DFT results

compound, space group, theory, volume [Å³/atom]
D022 vanadium trialuminide, "I4/mmm, #139", PET-MAD-S 1.6 (machine-learned potential), 14.4